DFT results

Ca$_4$Te$_3$S [P4/mmm] by r2SCAN+rVV10 => formation energy -2.00 eV/atom
Tm$_4$Pt$_3$ [R$\bar{3}$] by r²SCAN => formation energy -1.27 eV/atom